## CoGe4NiRu2 (R-3m, No. 166)
SevenNet-0 (machine-learned potential) results
remark: doubtful: it relaxed to a cell whose proportions differ from the given one's by over 8%
elastic tensor component C11: 217.1 GPa
elastic tensor component C12: 180.1 GPa
elastic tensor component C13: 149.5 GPa
elastic tensor component C33: 154.1 GPa
elastic tensor component C44: -18.27 GPa

## MoN4Nb3 (Pm-3m, No. 221)
MACE-MPA-0 (machine-learned potential) results
elastic tensor component C11: 581.0 GPa
elastic tensor component C12: 200.0 GPa
elastic tensor component C44: -5.72 GPa

## CHfN5W5 (P3m1, No. 156)
PET-OMAD-S (machine-learned potential) results
elastic tensor component C11: 382.0 GPa
elastic tensor component C12: 310.1 GPa
elastic tensor component C13: 190.3 GPa
elastic tensor component C33: 387.2 GPa
elastic tensor component C44: -4.27 GPa

## GeO2Sn (P4/nmm, No. 129)
rev-vdW-DF2 results
elastic tensor component C11: 95.83 GPa
elastic tensor component C12: 97.72 GPa
elastic tensor component C13: 15.29 GPa
elastic tensor component C33: 33.60 GPa
elastic tensor component C44: 17.44 GPa